Computed values

When the gas-phase electron-impact dissociative ionization AsCl2Br + e⁻ → Cl⁺ + AsClBr + 2e⁻ is calculated with PBE0-D3(BJ)//ωB97X-D3(BJ) (remark: not checked against measurements), the thermochemical threshold energy at 0 K is 16.10 eV.
When the gas-phase dissociative electron attachment e⁻ + CrOBr3 → CrOBr2⁻ + Br is calculated with CCSD(T)//ωB97X-D3(BJ) (remark: not checked against measurements; some of this molecule's thresholds have a large triples correction), the thermochemical threshold energy at 0 K is -1.07 eV.
When the dissociative attachment process e + GeH3F → H + GeH2F⁻ in the gas phase is calculated with ωB97M-V//ωB97X-D3(BJ) (remark: not checked against measurements), the thermochemical threshold energy at 0 K is 1.48 eV.
When the gas-phase dissociative electron attachment e⁻ + InH(OEt) → In(OEt) + H⁻ is calculated with ωB97M-V//ωB97X-D3(BJ) (remark: not checked against measurements), the thermochemical threshold energy at 0 K is 0.14 eV.
When the gas-phase dissociative electron attachment e⁻ + InMe2(iPr) → InMe2 + iPr⁻ is calculated with CCSD(T)//ωB97X-D3(BJ) (remark: not checked against measurements), the thermochemical threshold energy at 0 K is 2.58 eV.
We ran ωB97M-V//ωB97X-D3(BJ) on the reaction BH2(CO)(g) + e⁻ → BH(CO)⁺(g) + H⁻(g) + e⁻ (remark: not checked against measurements) and found that its thermochemical threshold energy at 0 K is 12.26 eV.
We ran ωB97M-V//ωB97X-D3(BJ) on the gas-phase ion-pair formation e⁻ + Rh(EtCp)(C2H4) → Rh(C2H4)⁺ + EtCp⁻ + e⁻ (remark: not checked against measurements) and found that its thermochemical threshold energy at 0 K is 8.52 eV.
We ran ωB97M-V//ωB97X-D3(BJ) on dissociative ionization of gaseous PbO by electron impact to give Pb + O⁺ + 2 e⁻ (remark: not checked against measurements; an atom's spin-orbit lowering may be too small) and found that its thermochemical threshold energy at 0 K is 17.66 eV.
When electron attachment to an isolated InH(NH2)2 molecule with dissociation into neutral InH(NH2) and the NH2⁻ anion is calculated with PBE0-D3(BJ)//ωB97X-D3(BJ) (remark: not checked against measurements), the thermochemical threshold energy at 0 K is 2.50 eV.
We ran PBE0-D3(BJ)//ωB97X-D3(BJ) on the gas-phase dissociative ionization e⁻ + GeHEt3 → GeHEt2⁺ + C2H5 + 2 e⁻ (remark: not checked against measurements) and found that its thermochemical threshold energy at 0 K is 9.64 eV.
When the gas-phase dissociative ionization e⁻ + TaF5(py) → TaF5⁺ + pyridine + 2 e⁻ (py: pyridine) is calculated with B2GP-PLYP-D3(BJ)//ωB97X-D3(BJ) (remark: not checked against measurements), the thermochemical threshold energy at 0 K is 14.93 eV.
When the gas-phase dissociative electron attachment e⁻ + AlCl(OH2) → Al(OH2)⁻ (rearranged) + Cl is calculated with B2GP-PLYP-D3(BJ)//ωB97X-D3(BJ) (remark: not checked against measurements), the thermochemical threshold energy at 0 K is 2.37 eV.
We ran r²SCAN-D4//ωB97X-D3(BJ) on the gas-phase dissociative electron attachment e⁻ + MoCp(OMe) → Mo(OMe) + Cp⁻ (remark: not checked against measurements) and found that its thermochemical threshold energy at 0 K is 2.18 eV.
When the gas-phase dissociative ionization e⁻ + Zn(SMe) → Zn + SMe⁺ + 2 e⁻ is calculated with CCSD(T)//ωB97X-D3(BJ) (remark: not checked against measurements), the thermochemical threshold energy at 0 K is 10.17 eV.
When the gas-phase dissociative ionization e⁻ + InMe(NMe2)2 → InMe(NMe2)⁺ + NMe2 + 2 e⁻ is calculated with ωB97M-V//ωB97X-D3(BJ) (remark: not checked against measurements), the thermochemical threshold energy at 0 K is 8.60 eV.
We ran ωB97M-V//ωB97X-D3(BJ) on the gas-phase ion-pair formation e⁻ + SnMeF2 → SnF2⁻ + CH3⁺ + e⁻ (remark: not checked against measurements) and found that its thermochemical threshold energy at 0 K is 9.43 eV.
When the gas-phase dissociative ionization e⁻ + Ti(NCO)(OMe)3 → Ti(NCO)(OMe)2 + OCH3⁺ (rearranged) + 2 e⁻ is calculated with ωB97M-V//ωB97X-D3(BJ) (remark: not checked against measurements), the thermochemical threshold energy at 0 K is 11.03 eV.
We ran PBE0-D3(BJ)//ωB97X-D3(BJ) on the gas-phase dissociative electron attachment e⁻ + Se(OMe) → Se⁻ + OCH3 (remark: not checked against measurements) and found that its thermochemical threshold energy at 0 K is 0.32 eV.
When the gas-phase dissociative ionization e⁻ + MoCpMe(CO) → MoCp(CO)⁺ + CH3 + 2 e⁻ is calculated with PBE0-D3(BJ)//ωB97X-D3(BJ) (remark: not checked against measurements; a ground state's spin is unsure), the thermochemical threshold energy at 0 K is 8.80 eV.
When the gas-phase ion-pair formation e⁻ + ReOCl → ReO⁺ + Cl⁻ + e⁻ is calculated with CCSD(T)//ωB97X-D3(BJ) (remark: not checked against measurements; some of this molecule's thresholds have a large triples correction; a ground state's spin is unsure), the thermochemical threshold energy at 0 K is 9.60 eV.
When the dissociative attachment process e + CF2ClI → F + CFClI⁻ in the gas phase is calculated with CCSD(T)//ωB97X-D3(BJ) (remark: not checked against measurements), the thermochemical threshold energy at 0 K is 2.46 eV.
When the gas-phase ion-pair formation e⁻ + GeH2Me → GeH2⁺ (as loosely held pieces) + CH3⁻ + e⁻ is calculated with B2GP-PLYP-D3(BJ)//ωB97X-D3(BJ) (remark: not checked against measurements), the thermochemical threshold energy at 0 K is 10.95 eV.
We ran PBE0-D3(BJ)//ωB97X-D3(BJ) on the reaction NbCl5(CO)(g) + e⁻ → NbCl4(CO)⁺(g) + Cl(g) + 2e⁻ (remark: not checked against measurements) and found that its thermochemical threshold energy at 0 K is 10.62 eV.
We ran CCSD(T)//ωB97X-D3(BJ) on the gas-phase dissociative ionization e⁻ + GaH2(OtBu) → GaH2 + OtBu⁺ (rearranged) + 2 e⁻ (remark: not checked against measurements) and found that its thermochemical threshold energy at 0 K is 10.15 eV.